DFT results

We ran LAK on r2SCAN geometries on an In atom (neighbours O at 2.11, 2.17, 2.20, 2.32 and 2.40 Å; H at 1.82 Å; nearest metal Ga at 3.04 Å; 1.82 Å from the defect) at an O vacancy holding one H (charge -1; as H on metal; the missing O was bonded to 2 In and 1 Ga; nearest metals In at 1.9 Å, In at 2.5 Å, Ga at 3.1 Å, Ga at 3.7 Å and Ga at 3.8 Å) in amorphous InGaZnO4 (a-InGaZnO4) (remark: such values missed their lab check, which had only other elements; a learned potential made the glass; it may ionize in a larger cell; metals trap two of the electrons, and in HSE06 such forms are almost never as stable as charge +1) and found that its ¹¹⁵In C_Q is 351 MHz and its EFG asymmetry parameter η is 0.61.